Calculated properties

Task: estimate the optB88-vdW result for La<sub>5</sub>Si<sub>3</sub> (space group I4/mcm, #140).
Answer: spin magnetic moment of La 0.00 Bohr magnetons